First-principles data

When a Cu_{Y} center in cubic Y2O3 (Ia-3, no. 206) (q = -2, 6-fold coordinated Y site, host Y–O bond lengths 2.25–2.33 Å) is calculated with r²SCAN (remark: such values missed their lab check, which had only other elements), the initial-state chemical shift of the yttrium 3d binding energy for one atom 4.4 Å from the centre of the defect, referenced to the perfect lattice is -0.66 eV.